Computed values

We ran rev-vdW-DF2 on AgMoP₂Se₆ in C2 and found that its E_f is -0.10 eV per atom.